Calculated properties

Crystal, Case, Theory, Remark, Result
gaseous GaH3, name: gallium trihydride, G0W0@ωB97X-D3(BJ)//ωB97X-D3(BJ), -, "binding energy of occupied level 1 counted down from the HOMO, degenerate levels counted once 11.4 eV"
gaseous TaCl(NMe2), name: chloro(dimethylamido)tantalum, G0W0@ωB97X-D3(BJ)//ωB97X-D3(BJ), not checked against measurements; a ground state's spin is unsure; spin-contaminated, "binding energy of occupied level 1 counted down from the HOMO, degenerate levels counted once 6.5 eV; binding energy of occupied level 2 counted down from the HOMO, degenerate levels counted once 7.1 eV; binding energy of occupied level 3 counted down from the HOMO, degenerate levels counted once 9.6 eV; binding energy of occupied level 4 counted down from the HOMO, degenerate levels counted once 11.5 eV; binding energy of occupied level 5 counted down from the HOMO, degenerate levels counted once 11.8 eV; binding energy of occupied level 6 counted down from the HOMO, degenerate levels counted once 12.2 eV"
gaseous GeH2(tBu), name: (tert-butyl)dihydridogermanium, G0W0@ωB97X-D3(BJ)//ωB97X-D3(BJ), not checked against measurements, "binding energy of occupied level 1 counted down from the HOMO, degenerate levels counted once 8.0 eV; binding energy of occupied level 2 counted down from the HOMO, degenerate levels counted once 10.0 eV; binding energy of occupied level 3 counted down from the HOMO, degenerate levels counted once 10.3 eV; binding energy of occupied level 4 counted down from the HOMO, degenerate levels counted once 11.6 eV; binding energy of occupied level 5 counted down from the HOMO, degenerate levels counted once 11.9 eV; binding energy of occupied level 6 counted down from the HOMO, degenerate levels counted once 12.1 eV"
gaseous TaO(OMe)2, name: dimethoxooxotantalum, G0W0@ωB97X-D3(BJ)//ωB97X-D3(BJ), not checked against measurements, "binding energy of occupied level 1 counted down from the HOMO, degenerate levels counted once 7.8 eV; binding energy of occupied level 2 counted down from the HOMO, degenerate levels counted once 11.1 eV; binding energy of occupied level 3 counted down from the HOMO, degenerate levels counted once 11.2 eV; binding energy of occupied level 4 counted down from the HOMO, degenerate levels counted once 11.8 eV; binding energy of occupied level 5 counted down from the HOMO, degenerate levels counted once 12.5 eV; binding energy of occupied level 6 counted down from the HOMO, degenerate levels counted once 15.9 eV"
gaseous La(NCO)3, name: tris(isocyanato)lanthanum, G0W0@ωB97X-D3(BJ)//ωB97X-D3(BJ), not checked against measurements, "binding energy of occupied level 1 counted down from the HOMO, degenerate levels counted once 10.8 eV; binding energy of occupied level 2 counted down from the HOMO, degenerate levels counted once 11.0 eV; binding energy of occupied level 3 counted down from the HOMO, degenerate levels counted once 14.7 eV; binding energy of occupied level 4 counted down from the HOMO, degenerate levels counted once 15.4 eV; binding energy of occupied level 5 counted down from the HOMO, degenerate levels counted once 15.5 eV; binding energy of occupied level 6 counted down from the HOMO, degenerate levels counted once 17.2 eV"
gaseous MoO2ClI, name: chloroiododioxomolybdenum, G0W0@ωB97X-D3(BJ)//ωB97X-D3(BJ), not checked against measurements, "binding energy of occupied level 1 counted down from the HOMO, degenerate levels counted once 10.6 eV; binding energy of occupied level 2 counted down from the HOMO, degenerate levels counted once 12.1 eV; binding energy of occupied level 3 counted down from the HOMO, degenerate levels counted once 12.2 eV; binding energy of occupied level 4 counted down from the HOMO, degenerate levels counted once 12.5 eV; binding energy of occupied level 5 counted down from the HOMO, degenerate levels counted once 12.5 eV; binding energy of occupied level 6 counted down from the HOMO, degenerate levels counted once 13.4 eV"
gaseous InMe(OEt), name: ethoxo(methyl)indium, G0W0@ωB97X-D3(BJ)//ωB97X-D3(BJ), not checked against measurements, "binding energy of occupied level 1 counted down from the HOMO, degenerate levels counted once 7.6 eV; binding energy of occupied level 2 counted down from the HOMO, degenerate levels counted once 9.4 eV; binding energy of occupied level 3 counted down from the HOMO, degenerate levels counted once 9.5 eV; binding energy of occupied level 4 counted down from the HOMO, degenerate levels counted once 10.0 eV; binding energy of occupied level 5 counted down from the HOMO, degenerate levels counted once 11.0 eV; binding energy of occupied level 6 counted down from the HOMO, degenerate levels counted once 11.7 eV"
gaseous Sb(OH)3, name: trihydroxoantimony, G0W0@ωB97X-D3(BJ)//ωB97X-D3(BJ), -, "binding energy of occupied level 1 counted down from the HOMO, degenerate levels counted once 10.6 eV"
gaseous SnCl(NMe2)2, name: chlorobis(dimethylamido)tin, G0W0@ωB97X-D3(BJ)//ωB97X-D3(BJ), not checked against measurements, "binding energy of occupied level 1 counted down from the HOMO, degenerate levels counted once 7.8 eV; binding energy of occupied level 2 counted down from the HOMO, degenerate levels counted once 8.0 eV; binding energy of occupied level 3 counted down from the HOMO, degenerate levels counted once 8.8 eV; binding energy of occupied level 4 counted down from the HOMO, degenerate levels counted once 8.9 eV; binding energy of occupied level 5 counted down from the HOMO, degenerate levels counted once 9.7 eV; binding energy of occupied level 6 counted down from the HOMO, degenerate levels counted once 10.9 eV"
gaseous TaEtCl2, name: dichloro(ethyl)tantalum, G0W0@ωB97X-D3(BJ)//ωB97X-D3(BJ), not checked against measurements; a ground state's spin is unsure, "binding energy of occupied level 1 counted down from the HOMO, degenerate levels counted once 7.3 eV; binding energy of occupied level 2 counted down from the HOMO, degenerate levels counted once 8.2 eV; binding energy of occupied level 3 counted down from the HOMO, degenerate levels counted once 9.9 eV; binding energy of occupied level 4 counted down from the HOMO, degenerate levels counted once 10.2 eV; binding energy of occupied level 5 counted down from the HOMO, degenerate levels counted once 12.2 eV; binding energy of occupied level 6 counted down from the HOMO, degenerate levels counted once 12.5 eV"
gaseous TiF2(NH2), name: amidodifluorotitanium, G0W0@ωB97X-D3(BJ)//ωB97X-D3(BJ), not checked against measurements, "binding energy of occupied level 1 counted down from the HOMO, degenerate levels counted once 8.5 eV; binding energy of occupied level 2 counted down from the HOMO, degenerate levels counted once 10.6 eV; binding energy of occupied level 3 counted down from the HOMO, degenerate levels counted once 13.7 eV; binding energy of occupied level 4 counted down from the HOMO, degenerate levels counted once 14.6 eV; binding energy of occupied level 5 counted down from the HOMO, degenerate levels counted once 14.9 eV; binding energy of occupied level 6 counted down from the HOMO, degenerate levels counted once 15.2 eV"
gaseous Bi(SH)2, name: bis(sulfanyl)bismuth, G0W0@ωB97X-D3(BJ)//ωB97X-D3(BJ), not checked against measurements, "binding energy of occupied level 1 counted down from the HOMO, degenerate levels counted once 7.8 eV; binding energy of occupied level 2 counted down from the HOMO, degenerate levels counted once 9.5 eV; binding energy of occupied level 3 counted down from the HOMO, degenerate levels counted once 9.7 eV; binding energy of occupied level 4 counted down from the HOMO, degenerate levels counted once 10.0 eV; binding energy of occupied level 5 counted down from the HOMO, degenerate levels counted once 10.6 eV; binding energy of occupied level 6 counted down from the HOMO, degenerate levels counted once 10.9 eV"
gaseous Ti(NMe2)4, name: tetrakis(dimethylamido)titanium (TDMAT), G0W0@ωB97X-D3(BJ)//ωB97X-D3(BJ), not checked against measurements, "binding energy of occupied level 1 counted down from the HOMO, degenerate levels counted once 7.8 eV; binding energy of occupied level 2 counted down from the HOMO, degenerate levels counted once 8.1 eV; binding energy of occupied level 3 counted down from the HOMO, degenerate levels counted once 8.5 eV; binding energy of occupied level 4 counted down from the HOMO, degenerate levels counted once 10.9 eV; binding energy of occupied level 5 counted down from the HOMO, degenerate levels counted once 10.9 eV; binding energy of occupied level 6 counted down from the HOMO, degenerate levels counted once 12.7 eV"
gaseous NbCl4(NHtBu), name: (tert-butylamido)tetrachloroniobium, G0W0@ωB97X-D3(BJ)//ωB97X-D3(BJ), not checked against measurements, "binding energy of occupied level 1 counted down from the HOMO, degenerate levels counted once 10.2 eV; binding energy of occupied level 2 counted down from the HOMO, degenerate levels counted once 10.5 eV; binding energy of occupied level 3 counted down from the HOMO, degenerate levels counted once 11.1 eV; binding energy of occupied level 4 counted down from the HOMO, degenerate levels counted once 11.8 eV; binding energy of occupied level 5 counted down from the HOMO, degenerate levels counted once 12.1 eV; binding energy of occupied level 6 counted down from the HOMO, degenerate levels counted once 12.6 eV"
gaseous TiCl3(NC4H8), name: trichloro(pyrrolidino)titanium, G0W0@ωB97X-D3(BJ)//ωB97X-D3(BJ), not checked against measurements, "binding energy of occupied level 1 counted down from the HOMO, degenerate levels counted once 9.5 eV; binding energy of occupied level 2 counted down from the HOMO, degenerate levels counted once 11.2 eV; binding energy of occupied level 3 counted down from the HOMO, degenerate levels counted once 11.6 eV; binding energy of occupied level 4 counted down from the HOMO, degenerate levels counted once 11.9 eV; binding energy of occupied level 5 counted down from the HOMO, degenerate levels counted once 12.3 eV; binding energy of occupied level 6 counted down from the HOMO, degenerate levels counted once 12.5 eV"
gaseous Ta(NtBu)(NH2)3, name: triamido(tert-butylimido)tantalum, G0W0@ωB97X-D3(BJ)//ωB97X-D3(BJ), not checked against measurements, "binding energy of occupied level 1 counted down from the HOMO, degenerate levels counted once 8.7 eV; binding energy of occupied level 2 counted down from the HOMO, degenerate levels counted once 8.9 eV; binding energy of occupied level 3 counted down from the HOMO, degenerate levels counted once 10.0 eV; binding energy of occupied level 4 counted down from the HOMO, degenerate levels counted once 11.8 eV; binding energy of occupied level 5 counted down from the HOMO, degenerate levels counted once 12.0 eV; binding energy of occupied level 6 counted down from the HOMO, degenerate levels counted once 12.8 eV"
gaseous BH2(NHMe), name: (methylamino)borane, G0W0@ωB97X-D3(BJ)//ωB97X-D3(BJ), -, "binding energy of occupied level 1 counted down from the HOMO, degenerate levels counted once 10.5 eV; binding energy of occupied level 2 counted down from the HOMO, degenerate levels counted once 12.0 eV; binding energy of occupied level 3 counted down from the HOMO, degenerate levels counted once 13.6 eV; binding energy of occupied level 4 counted down from the HOMO, degenerate levels counted once 14.5 eV; binding energy of occupied level 5 counted down from the HOMO, degenerate levels counted once 15.4 eV; binding energy of occupied level 6 counted down from the HOMO, degenerate levels counted once 16.3 eV"
gaseous FeF(CO)2, name: dicarbonylfluoroiron, G0W0@ωB97X-D3(BJ)//ωB97X-D3(BJ), not checked against measurements; a ground state's spin is unsure, "binding energy of occupied level 1 counted down from the HOMO, degenerate levels counted once 7.7 eV; binding energy of occupied level 2 counted down from the HOMO, degenerate levels counted once 8.4 eV; binding energy of occupied level 3 counted down from the HOMO, degenerate levels counted once 9.5 eV; binding energy of occupied level 4 counted down from the HOMO, degenerate levels counted once 9.8 eV; binding energy of occupied level 5 counted down from the HOMO, degenerate levels counted once 10.6 eV; binding energy of occupied level 6 counted down from the HOMO, degenerate levels counted once 11.1 eV"
gaseous InMe2(NMe3), name: dimethyl(trimethylamine)indium, G0W0@ωB97X-D3(BJ)//ωB97X-D3(BJ), not checked against measurements, "binding energy of occupied level 1 counted down from the HOMO, degenerate levels counted once 6.0 eV; binding energy of occupied level 2 counted down from the HOMO, degenerate levels counted once 8.4 eV; binding energy of occupied level 3 counted down from the HOMO, degenerate levels counted once 8.8 eV; binding energy of occupied level 4 counted down from the HOMO, degenerate levels counted once 9.6 eV; binding energy of occupied level 5 counted down from the HOMO, degenerate levels counted once 9.8 eV; binding energy of occupied level 6 counted down from the HOMO, degenerate levels counted once 11.8 eV"
gaseous C2HF, name: fluoroacetylene, G0W0@ωB97X-D3(BJ)//ωB97X-D3(BJ), -, "binding energy of occupied level 1 counted down from the HOMO, degenerate levels counted once 11.4 eV; binding energy of occupied level 2 counted down from the HOMO, degenerate levels counted once 18.3 eV; binding energy of occupied level 3 counted down from the HOMO, degenerate levels counted once 18.3 eV"
gaseous NS, name: nitrogen monosulfide, G0W0@ωB97X-D3(BJ)//ωB97X-D3(BJ), not checked against measurements, "binding energy of occupied level 1 counted down from the HOMO, degenerate levels counted once 9.1 eV; binding energy of occupied level 2 counted down from the HOMO, degenerate levels counted once 13.0 eV; binding energy of occupied level 3 counted down from the HOMO, degenerate levels counted once 13.4 eV; binding energy of occupied level 4 counted down from the HOMO, degenerate levels counted once 13.9 eV; binding energy of occupied level 5 counted down from the HOMO, degenerate levels counted once 14.0 eV; binding energy of occupied level 6 counted down from the HOMO, degenerate levels counted once 14.5 eV"
gaseous HfF(NMe2)2, name: bis(dimethylamido)fluorohafnium, G0W0@ωB97X-D3(BJ)//ωB97X-D3(BJ), not checked against measurements, "binding energy of occupied level 1 counted down from the HOMO, degenerate levels counted once 6.2 eV; binding energy of occupied level 2 counted down from the HOMO, degenerate levels counted once 8.5 eV; binding energy of occupied level 3 counted down from the HOMO, degenerate levels counted once 8.8 eV; binding energy of occupied level 4 counted down from the HOMO, degenerate levels counted once 11.2 eV; binding energy of occupied level 5 counted down from the HOMO, degenerate levels counted once 11.6 eV; binding energy of occupied level 6 counted down from the HOMO, degenerate levels counted once 13.1 eV"
gaseous Te(NEtMe)2, name: bis(ethylmethylamido)tellurium, G0W0@ωB97X-D3(BJ)//ωB97X-D3(BJ), -, "binding energy of occupied level 1 counted down from the HOMO, degenerate levels counted once 7.8 eV"
gaseous InH2(iPr), name: dihydrido(isopropyl)indium, G0W0@ωB97X-D3(BJ)//ωB97X-D3(BJ), -, "binding energy of occupied level 1 counted down from the HOMO, degenerate levels counted once 9.0 eV"